Calculated properties

With HSE, we obtain for AgBiLa$_{2}$S$_{5}$ (space group Pnma) a computed min. direct gap of 1.93 eV, a computed E$_{g}$^SOC of 1.69 eV and a computed lowest direct bandgap including spin-orbit interaction of 1.75 eV.